Computed values

[CCSD(T)//ωB97X-D3(BJ)] the gas-phase dissociation AlMe3(C2H4) → AlMe2(C2H4) + CH3 (remark: not checked against measurements): bond strength (BDE, 0 K) = 2.74 eV